Simulation summary

Stillinger-Weber (force field) run on Zn₂SeTe (P3m1) finished: volume = 25.6 Å³/atom
PET-OMAD-S (machine-learned potential) run on Cs₂SeBr₆ (cesium hexabromoselenate) (Fm3̄m) finished: volume = 33.8 Å³/atom